Computed values

crystal	symmetry	functional	result
AsIn2S	P4/mmm, tetragonal	r2SCAN	bulk modulus 72 GPa
(0001)-oriented La4O12Ti3 surface	R-3, rhombohedral	r²SCAN+U	adsorption energy of H on an anion 0.47 eV